## cristobalite-like GeSe2 [I-42d], Be on Ge's site
r2SCAN+rVV10 results
nearest-neighbour Be–Se distance, charge state 0: 2.12 angstrom
beryllium displacement from the lattice site in the 0 charge state: 0.67 angstrom
nearest-neighbour Be–Se distance, charge state -1: 2.18 angstrom
beryllium displacement from the lattice site in the -1 charge state: 0.27 angstrom
nearest-neighbour Be–Se distance, charge state -2: 2.21 angstrom
beryllium displacement from the lattice site in the -2 charge state: 0.00 angstrom